Simulation summary

When CdC2N2S2 in C2/c is calculated with B3LYP, the calculated band gap is 3.99 eV.
We ran HSE on Cu2La2O5 in Pbam (+1.6% biaxial strain in the (100) plane) and found that its calculated band gap is 0.00 eV.
In experiments on unstrained NbTe2 (phase not stated), the band gap is 0 eV (metallic, no gap). We ran TASK on 1T-NbTe2 in P-3m1 (-2.4% uniaxial strain along [11-20], other dimensions held) and found that its calculated band gap is 0.00 eV.
When Ga6P2AsSb3 in P3m1 is calculated with r2SCAN+D3(BJ), the calculated band gap is 0.00 eV.
We ran mBJ on CaBi2HfO6 in R3 and found that its calculated band gap is 4.13 eV.
When CuTlF3 in Pm-3m is calculated with sX-LDA, the calculated band gap is 0.00 eV.
Experiment gives unstrained Ni2Si (Pnma) a band gap of 0 eV (metallic, no gap). We ran HSE on Ni2Si in Pnma (-2.25% biaxial strain in the (100) plane, other dimensions held) and found that its calculated band gap is 0.00 eV.
We ran r²SCAN on Ga4CuNi5 in P4/mmm (-0.8% biaxial strain in the (001) plane) and found that its calculated band gap is 0.00 eV.